Simulation summary

Crystal	Case	Functional	Remark	Result
surface reaction Mo(N(CH$_{3}$)$_{2}$)2(ads) → Mo(N(CH$_{3}$)$_{2}$)(ads) + N(CH$_{3}$)$_{2}$(ads) on Mo(111)	-	harmonic transition-state theory on r²SCAN+rVV10//rev-vdW-DF2	the same calculation in rev-vdW-DF2 missed its lab check on barriers	200 °C forward rate constant, log10(k/s⁻¹) 8.2; 300 °C forward rate constant, log10(k/s⁻¹) 9.1; 400 °C forward rate constant, log10(k/s⁻¹) 9.8; log10 of the backward rate constant in site⁻¹ s⁻¹ at 300 °C and unit coverages 8.5
loss of one H atom from adsorbed CH$_{3}$C(CH$_{2}$)(O)C(CH)CH$_{2}$ to the Ru(10$\bar{1}$1) surface, leaving CH$_{3}$C(CH)(O)C(CH)CH$_{2}$* and H*	-	harmonic transition-state theory on rev-vdW-DF2	this method missed its lab check on barriers	200 °C forward rate constant, log10(k/s⁻¹) 7.5; 300 °C forward rate constant, log10(k/s⁻¹) 8.5; 400 °C forward rate constant, log10(k/s⁻¹) 9.2; log10 of the backward rate constant in site⁻¹ s⁻¹ at 300 °C and unit coverages 7.4
elementary step H$_{2}$* → 2H* on Rh(111) with a H precoverage of 13.9 × 10¹⁴ atoms/cm²	slab area 1.01 × 10⁻¹⁴ cm² per cell	harmonic transition-state theory on optB88-vdW//rev-vdW-DF2	the same calculation in rev-vdW-DF2 missed its lab check on clean surfaces' barriers; the saddle is mainly another motion than the bond's breaking	200 °C forward rate constant, log10(k/s⁻¹) 12.7; 300 °C forward rate constant, log10(k/s⁻¹) 12.7; 400 °C forward rate constant, log10(k/s⁻¹) 12.7; log10 of the backward rate constant in site⁻¹ s⁻¹ at 300 °C and unit coverages 7.4; decadic logarithm of the reactive sticking coefficient at 300 °C in the absence of blocking by the layer -0.9
IrF$_{6}$* → IrF$_{5}$* + F* on Ir(111) already carrying 11.6 × 10¹⁴ Al adatoms/cm²	slab area 1.03 × 10⁻¹⁴ cm² per cell	harmonic transition-state theory on RPBE//rev-vdW-DF2	the surface itself rearranges; an adsorbed state may be short-lived; it may split as it lands; the search may have missed a lower arrangement of the layer; no saddle was found on the path; may be too fast, as any rise to the separated fragments isn't counted; further bonds break past the saddle	200 °C forward rate constant, log10(k/s⁻¹) 13.0; 300 °C forward rate constant, log10(k/s⁻¹) 13.1; 400 °C forward rate constant, log10(k/s⁻¹) 13.1
*SiIN(C(CH$_{3}$)(NCH$_{3}$))(CH$_{3}$) dissociation to *Me-amd + *SiI on the Ni termination of δ-Ni$_{2}$Si(100) (unit cell with b < a < c)	Me-amd: N,N'-dimethylacetamidinate	harmonic transition-state theory on optB88-vdW//rev-vdW-DF2	the same calculation in rev-vdW-DF2 missed its lab check on barriers; an adsorbate has partly split	200 °C forward rate constant, log10(k/s⁻¹) 5.0; 300 °C forward rate constant, log10(k/s⁻¹) 6.3; 400 °C forward rate constant, log10(k/s⁻¹) 7.2